compound; space group; theory; bulk modulus K [GPa]
SnTl4Se3; #140; r2SCAN+rVV10; 40